Computed values

SCAN gives Y2InN3 (C2/m) (remark: doubtful: it includes the strain energy of another functional's geometry) an energy relative to the Immm order of -2.060 meV/atom. DFT-PBE gives HfZr3O8 (Pmm2) an energy relative to the Immm order of -0.003 meV/atom.